ωB97X-D3(BJ) gives the transition state for conversion of SiH2Cl2 and HN(CH3)2 into SiHCl2N(CH3)2 and H2 by homogeneous vapor-phase protonolysis (singlet reaction channel) a H···H distance (forming bond) of 1.08 angstrom and a Mayer bond order for the newly forming hydrogen–hydrogen bond of 0.46.
ωB97M-V/SMD//B3LYP-D4 predicts that the intermediate in the aqueous cleavage of the Sn-O bond of Sn(OH)3-OIn(OH)2(H2O) (a cluster model of an oxide of In, Ga, Zn or Sn, such as IGZO or ITO) by oxalic acid (3 further explicit waters, etchant at 1 mol/L, a path on which the metal first binds the new group; at this point: with the bond whole and a new group other than water on the metal) has a Sn–O(leaving group) Wiberg bond index of 0.41, an intrinsic atomic orbital (IAO) charge on the Sn center of 1.95 e and a leaving O atom charge (IAO) of -0.88 e.
RPBE//rev-vdW-DF2 predicts that SiH3N(CH3)2 on Si-terminated Mo3Si(110) (remark: the same calculation in rev-vdW-DF2 missed its lab check on binding energies) has a free energy of adsorption with harmonic vibrational contributions at 200 °C and 10 Pa of 0.37 eV, a free energy of adsorption with harmonic vibrational contributions at 300 °C and 10 Pa of 0.68 eV and a free energy of adsorption with harmonic vibrational contributions at 400 °C and 10 Pa of 0.98 eV.
PBEsol ΔSCF on r²SCAN+rVV10 geometries predicts that a surface Hf atom (bonded to 6 O, and to S of the adsorbate; 1.3 Å below the adsorbate-free surface's top heavy atom) beside reacted EtSH (split into C2H5S (on Hf) and H (on O)) on bare, unpassivated (-111) surface of the monoclinic polymorph of HfO2 (adsorbed at a surface density of 0.76 × 10¹⁴ per cm²) (remark: its lab check passed, but had no case like this; other products may be lower; less sure for a transition metal in a compound) has an EB(Hf 4f7/2) − EB(substrate Hf 4f7/2) of -0.17 eV.
r²SCAN predicts that W (Im-3m) has an a-axis lattice constant of 3.173 angstrom. Measurements on it find a = 3.15 Å (bcc, 298 K).
HSE06 on r²SCAN geometries predicts that slip by 1/3[-12-10] on (10-10) in BeO (P63mc) (between atomic planes 1.55 Å apart, under 2% compressive biaxial strain in the plane) (remark: not checked against measurements) has an unstable stacking-fault energy, relaxed only along the normal of 2624 mJ/m².
HSE06-D3(BJ)//r²SCAN+rVV10 gives the reaction C2H4(g) → C2H4* (addition to dangling bonds; one C atom bonds to each site) at neighbouring atoms of two dimers in one row (bare Si and bare Si) on clean Si(001)-2×1 (2.36 nm² cell) (remark: r2SCAN+rVV10 missed its lab check on barriers; a state with two lone dangling bonds may have a lower, spin-polarized form) a barrier height referenced to the adsorbed state of 0.25 eV, a transition-state energy relative to the separated reactants of -0.61 eV and a reverse reaction barrier of 1.62 eV.
r²SCAN+rVV10 gives a shorted capacitor of wurtzite Al0.67Sc0.33N (0001) between Pt(110) electrodes (8 cation planes thick, ordered alloy with zigzag chains of the rarer cation, fcc Pt strained to fit the film, abrupt single-domain model) (remark: not checked against measurements) a bulk-averaged out-of-plane polar cation–anion offset Δz_bulk of 0.50 angstrom.
transition-state theory on RPBE//r²SCAN+rVV10 gives the etch step (*N)2SiF2 + FNO(g) → (*N)SiF3 + *N(NO) (FNO breaking the Si-N back bond; once the site has reacted with 1 HF; the site also has a dative bond to *NH2) on β-Si3N4(0001) passivated by 6.0 NH2 and 6.0 NH per nm² (surface unit cell of 1.50 nm²) (remark: r2SCAN+rVV10 missed its lab check on barriers; a lower path may exist) a base-10 logarithm of the forward rate per unoccupied site in s⁻¹, from the gas at 1 Torr, 25 °C of -22.8, a base-10 logarithm of the forward rate per unoccupied site in s⁻¹, from the gas at 1 Torr, 250 °C of -13.1 and a base-10 logarithm of the forward rate per unoccupied site in s⁻¹, from the gas at 1 Torr, 600 °C of -7.7.
transition-state theory on HSE06-D3(BJ)//r²SCAN+rVV10 predicts that methoxo(methyl)bis(methylcyclopentadienyl)hafnium adsorbed on amorphous Al2O3 with no terminating surface groups (1.11 nm² surface unit cell) (remark: not checked against measurements; one patch of a glass that a learned potential made; the adsorbed molecule has a nearly broken bond) has an activation energy for molecular desorption from the Arrhenius equation at 250 °C of 2.88 eV, a common logarithm of k_des in s⁻¹ for the molecularly adsorbed species leaving intact at 150 °C of -13.4, a common logarithm of k_des in s⁻¹ for the molecularly adsorbed species leaving intact at 250 °C of -6.9, a common logarithm of k_des in s⁻¹ for the molecularly adsorbed species leaving intact at 350 °C of -2.4 and a common logarithm of k_des in s⁻¹ for the molecularly adsorbed species leaving intact at 450 °C of 0.7.
ωB97X-D3(BJ) gives the reactant complex of the gas-phase ligand exchange Ru(C2H5)Cp(CO)2 + AlCl3 → Ru(C2H5)Cl(CO)2 + AlCpCl2 (multiplicity = 1) a S − S(separated reactants) at 298 K and 1 bar of -172.7 J/(mol K), a d(C–Al) of the additional bond between the reactants of 2.28 angstrom, a MBO(C–Al) for the additional bond between reactants 1 and 2 of 0.41, a d(H–Al) of the shorter extra bond linking the two reactants of 1.99 angstrom, a H-Al Mayer bond index for the shorter of the additional bonds between the reactant fragments of 0.18 and a hydrogen–aluminum interatomic distance (longer additional reactant–reactant bond) of 2.09 angstrom.
r²SCAN-D4//ωB97X-D3(BJ) predicts that the gas-phase electron-impact dissociative ionization GeHI + e⁻ → I⁺ + GeH + 2e⁻ (remark: not checked against measurements) has a thermochemical onset at 0 K of 13.26 eV.
r²SCAN gives one hydrogen atom at an oxygen vacancy site in a-InGaZnO4 (cooling rate of 270 K/ps) (q = -1, d(H–Zn) = 1.66 Å, d(H–Ga) = 1.72 Å, d_min(H···O) = 2.44 Å) (remark: a learned potential made the glass; this method's wavenumbers just missed their lab check) a highest harmonic wavenumber of H of 1726 1/cm and a Bader charge on H of -0.45 e.
ωB97M-V//PBE0-D3(BJ) gives the gas-phase reaction SiMe2(OMe)2 → SiMe(OMe)2 + Me a bond dissociation enthalpy, ΔH_298 of 409.5 kJ mol⁻¹, a ΔG_rxn at 298 K and 1 bar of 359 kJ mol⁻¹, a ΔG_rxn at 500 K and 1 bar of 325 kJ mol⁻¹ and a ΔG_rxn at 700 K and 1 bar of 292 kJ mol⁻¹.
harmonic transition-state theory on optB88-vdW//rev-vdW-DF2 gives CH3NH* → CH3* + NH* on the Si-terminated (10-11) surface of hexagonal MoSi2 (remark: the same calculation in rev-vdW-DF2 missed its lab check on barriers) a log10 kf(200 °C) in s⁻¹ of -9.1, a log10 kf(300 °C) in s⁻¹ of -5.1, a log10 kf(400 °C) in s⁻¹ of -2.2 and a lg(k_rev/s⁻¹) at 300 °C, site-normalised, unit coverages of -9.5.
PBEsol on rescaled r²SCAN geometries gives a freestanding nanowire (growth direction [110], diameter 0.49 nm) of RuAl (#221) (6 atoms per unit cell, composition Al3Ru3) (remark: partly reconstructed from the ideal cut; functionals differ widely on its moments; its moments gain little, and may vanish with more k-points) a highest atom-resolved magnetic moment of 0.10 μB, an algebraically smallest magnetic moment on any atom (largest moment defined as positive) of 0.00 μB and a Σμ_i over all atoms in the 6-atom cell of 0.17 μB.
PBEsol + SOC + Landauer transport gives the Σ59 (3 3 10)[1-10] symmetric tilt grain boundary in bcc Ta (remark: the same calculation in r2SCAN missed its lab check; may include another fault beside the boundary; may depend on the cell's size) a resistance-area product of 0.952 fΩ m², a R̄ of 63.0 % and a specific Landauer conductance (per unit area) of 0.6613 ×10¹⁵ S/m².
r²SCAN ΔSCF gives the O atom (of those within 4 Å) whose 1s level changes most at an O vacancy holding one H (charge +1) in a-In–Ga–Zn–O with cation ratio In:Ga:Zn = 5:1:3 (remark: not checked against measurements; a learned potential made the glass; without the cell's charged background, about 0.2 eV higher per unit of positive charge; some sites aren't minima in HSE06; some sites include a lasting rearrangement of the glass) a site-averaged O 1s CLS (12 sites, site BE minus mean O BE in the defect-free film) of 0.09 eV, a ΔBE(O 1s) relative to the O mean in the defect-free film (min of 12 sites) of -0.70 eV, an O 1s chemical shift with respect to the average O 1s binding energy in the defect-free film, highest of 12 sites of 0.58 eV, an average O 1s binding energy shift of the 3 O atoms coordinated by 2 In, 1 Ga and 1 Zn, with respect to the O average in the defect-free film of 0.36 eV and an average O 1s BE shift for the 3 sites with 3 In and 1 Zn nearest neighbors (vs. the O mean in the defect-free film) of 0.07 eV.
r²SCAN+rVV10 gives a loss peak (mostly the O-H stretch of hydrogen-bonded OH bonded to Si; the higher in wavenumber of 2 such) in the infrared difference spectrum (after less before, reacting groups only, field normal to the surface, 20 cm-1 line width) of the step O-H* + SiMe3Cl → O-SiMe3* + HCl on a-SiO2 surface at a coverage of 4.1 OH/nm² (1.5 nm² supercell) (remark: not checked against measurements; one small patch, and a learned potential made the glass; the product may have lower forms) a lost infrared intensity, normalised to one cell and quoted for a single line of matching height of 4.9 km/mol.
ωB97M-V without VV10//ωB97X-D3(BJ) predicts that gaseous AlH(OEt) (name: ethoxohydridoaluminium) (remark: not checked against measurements) has an orientationally averaged static electronic polarizability of 10.3 Å³.
PBEsol on HSE06 geometries gives Zn on In's site next to a vacancy of In in bixbyite In2O3 (Ia-3) (charge -1, spin 1/2, on the In site with 6 O at a mean 2.18 Å and the In site with 6 O at a mean 2.19 Å, about C1 symmetry, nucleus: In with 5 O at 2.09 to 2.20 Å, 3.36 Å from the atom with the most spin) (remark: the isotropic part lacks core polarization) a ¹¹⁵In isotropic hyperfine constant of -29.0 MHz and an anisotropic ¹¹⁵In hyperfine interaction constant b (A∥ = a + 2b) of 1.77 MHz.
RPBE ΔSCF on r²SCAN+rVV10 geometries gives a C atom (bonded to 3 H and N; one of 8 alike) of intact adsorbed Ti(NMe2)4 on bare Ir(111) (coverage 0.98 per nm²) (remark: not checked against measurements) a ΔBE(C 1s) relative to C bound to 3 H and N in TDMAT vapor, with the surface's pre-adsorption work function φ added of -0.25 eV.
r²SCAN gives Mo on C's site in C (Fd-3m) (charge -1, 1 unpaired electron) (remark: rough, as its electronic state depends on the k-points; the force constants are rough) a minimum principal value of the onsite force-constant tensor Φii of the molybdenum atom of 40.3 eV/Å², an intermediate principal value of the onsite force-constant tensor Φii of the molybdenum atom of 40.6 eV/Å² and an on-site force constant of Mo along the stiffest direction of 47.6 eV/Å².
HSE06 ΔSCF on r²SCAN geometries predicts that an In atom (neighbours O at 2.01, 2.04, 2.12 and 2.31 Å; nearest metal Zn at 3.07 Å; 2.22 Å from the defect) at an O vacancy (charge +2; the missing O was bonded to 2 In and 1 Ga; nearest metals In at 2.2 Å, Ga at 2.5 Å, Zn at 3.2 Å, Zn at 3.3 Å and In at 3.3 Å) in a-In–Ga–Zn–O with cation ratio In:Ga:Zn = 5:1:6 (remark: not checked against measurements; a learned potential made the glass; includes a lasting rearrangement of the glass; without the cell's charged background, about 0.2 eV higher per unit of positive charge) has a ΔEB(In 3d) with respect to the pristine-film In average of 0.70 eV.
optB88-vdW//r²SCAN+rVV10 predicts that the reaction O-H* + Ru(tmm)(CO)3 → O-Ru(CO)3(tmm·H)* (Ru(tmm)(CO)3 = tricarbonyl(trimethylenemethane)ruthenium) at a full inhibitor layer of acetylacetone (enol) (bound by Hacac + OH* → C5H7O2* + H2O; 2.8 per nm²) on OH-covered Cu2O(100) (5.6 bridging OH per nm²), a model for native Cu oxide (1.43 nm² surface unit cell) (remark: not checked against measurements) has a ΔE, separated reactants → adsorbed products of 1.80 eV.
r²SCAN+rVV10 predicts that a free-standing (110) slab of tetragonal (P42/nmc) Hf0.5Zr0.5O2 with 6 cation layers (indices in the a, b, c = 3.6, 3.6, 5.2 Å setting, Hf/Zr alternating plane by plane, after adsorption of 1 HCl per side per 26 Å² cell) (remark: the same calculation in HSE06 missed its lab check; it may have no barrier to the lower form; sensitive to the arrangement of H; only metastable; the k-mesh can miss a band edge) has a mean bulk-based ionization potential (IP) of the top and bottom surfaces of 7.78 eV.
DD-r²SCAN gives a carbon atom occupying an oxygen lattice site (C_O) in β-Ga2O3 (O site type: 4 × Ga at mean 2.01 Å, spin polarization 1 μB at q = -1 and 0 μB at q = -2, metastable minimum used for q = -1) (remark: such values missed their lab check) an energy released on relaxing charge state -1 from the equilibrium geometry of charge state -2 to its own of 1.12 eV, a Huang–Rhys factor in charge state -1, starting from the geometry of charge state -2 of 26, an effective phonon frequency ħΩ for charge state -1 in the -1/-2 configuration coordinate diagram of 36 meV, an energy released on relaxing charge state -2 from the equilibrium geometry of charge state -1 to its own of 1.25 eV, a Huang–Rhys factor in charge state -2, starting from the geometry of charge state -1 of 26 and an effective phonon frequency ħΩ for charge state -2 in the -1/-2 configuration coordinate diagram of 42 meV.
r²SCAN+rVV10 gives a free-standing (112) slab of tetragonal (P42/nmc) ZrO2 with 8 cation layers (HF adsorbed on both surfaces at 1 per 37 Å² each, indexed to lattice parameters 3.6, 3.6 and 5.2 Å) (remark: not checked against measurements; it may have no barrier to the lower form; only metastable) an absolute in-plane polar displacement of the cations with respect to the anions at mid-film of 0.028 angstrom and a size of the out-of-plane polar shift between the cation and anion sublattices in the middle of the film of 0.000 angstrom.
RPBE on rescaled r²SCAN geometries predicts that a free-standing (100) slab, 1.05 nm thick, of IrAl (#221) (7-atomic-layer slab, Al termination on both surfaces, 300 K, current ∥ [011]) (remark: not checked against measurements) has a width-normalised ballistic conductance for a chemical potential shift of -0.2 eV of 5.61 G₀/nm, a width-normalised ballistic conductance for a chemical potential shift of -0.1 eV of 5.91 G₀/nm, a width-normalised ballistic conductance for a chemical potential shift of +0.1 eV of 7.65 G₀/nm and a width-normalised ballistic conductance for a chemical potential shift of +0.2 eV of 9.07 G₀/nm.
harmonic transition-state theory on optB88-vdW//rev-vdW-DF2 gives the reaction SiH2CH3* → SiHCH3* + H* on Si-terminated C54-TiSi2(111) (remark: the same calculation in rev-vdW-DF2 missed its lab check on barriers) a log10 kf(200 °C) in s⁻¹ of 9.1, a log10 kf(300 °C) in s⁻¹ of 9.6, a log10 kf(400 °C) in s⁻¹ of 10.0 and a lg(k_rev/s⁻¹) at 300 °C, site-normalised, unit coverages of 8.2.
r²SCAN+rVV10 gives H2 adsorbed on Ru(0001), with a full layer of H in fcc hollows (coverage 0.99 per nm², intact) a total Bader charge summed over the adsorbate atoms, net of nuclear charge of -0.01 e and a ΔWF on adsorption of -0.01 eV.
scalar-relativistic LDA predicts that an isolated pair of neutral C and Cd atoms (lowest electronic state found, head-on collision, by centre-of-mass energy) (remark: not checked against measurements) has an internuclear separation at closest approach for E = 1000 eV of 0.4166 angstrom and an internuclear separation at closest approach for E = 3000 eV of 0.2673 angstrom.